Calculated properties

* solid C20H28N8Si (SMILES Cc1cc(C)n([Si](n2nc(C)cc2C)(n2nc(C)cc2C)n2nc(C)cc2C)n1), molecular crystal, space group P-1, Z = 4 in the primitive cell: PBE0-D4//rev-vdW-DF2 (remark: the same calculation in rev-vdW-DF2 missed its lab check on differences between like compounds) vibrationless sublimation energy Δ_subE at 0 K 131.5 kJ/mol, estimated sublimation enthalpy ΔH_sub at 298 K (static ΔE_sub − 2RT) 126.5 kJ/mol, D4 dispersion contribution to the static sublimation energy 151.6 kJ/mol
* sublimation 1/2 Cu2(C8H17N2O)2(s) → CuC8H17N2O(g) (C8H17N2O has SMILES COC(=NC(C)C)[N-]C(C)C), molecular crystal, space group P-1, Z = 4 in the primitive cell: r2SCAN-D4//rev-vdW-DF2 (remark: the same calculation in rev-vdW-DF2 missed its lab check on differences between like compounds) vibrationless sublimation energy Δ_subE at 0 K 313.3 kJ/mol, estimated sublimation enthalpy ΔH_sub at 298 K (static ΔE_sub − 2RT) 308.4 kJ/mol